* hydroxylated (101) face of α-cristobalite SiO2 with 4.9 OH nm⁻² present as single silanols, band of the Si-O stretch of O bonded to Hf and Si (mixed with the Hf-O stretch of O bonded to Hf and Si; one mode per cell) at the reacting site after the step O-H* + HfCp(NMe2)3 → O-Hf(C5H5)(NMe2)2* + HNMe2, cell area 1.6 nm²: rev-vdW-DF2 (remark: the product may have lower forms) mean length of the stretching bonds 1.611 Å